Simulation summary

1. the gas-phase reaction Al(CH3CH(CH2)CH3)2(N(CH3)2) → Al(CH3CH(CH2)CH2)(CH3CH(CH2)CH3) + HN(CH3)2: optB88-vdW//PBE0-D3(BJ) (remark: not checked against measurements) reaction enthalpy at 298 K 192.1 kJ/mol